{"compound": "RbNaZn3O4", "space_group": "Cm", "method": "r2SCAN", "total (electronic + ionic) dielectric constant used for polaron modeling": 9.6}
{"compound": "Pd2TiTe2", "space_group": "I-42d", "method": "r2SCAN+rVV10", "total (electronic + ionic) dielectric constant used for polaron modeling": 20.8, "mode-averaged longitudinal polar-optical phonon energy [meV]": 28}
{"compound": "trizinc tellurate", "space_group": "R3", "method": "r2SCAN", "total (electronic + ionic) dielectric constant used for polaron modeling": 15.7}
{"compound": "ordered Mg0.4Zn0.6Se", "space_group": "I-4m2", "method": "r2SCAN", "total (electronic + ionic) dielectric constant used for polaron modeling": 8.3}